Calculated properties

[DFT (PBEsol)] CaLiAs (space group #139) (remark: without LO-TO splitting): highest phonon wavenumber at q = 0 (without LO–TO splitting) = 361 cm⁻¹
[PET-OMAD-S (machine-learned potential)] VIr2Rh (space group P4/mmm), +2% biaxial strain in the (110) plane, other dimensions held (remark: without LO-TO splitting): highest phonon wavenumber at q = 0 (without LO–TO splitting) = 201 cm⁻¹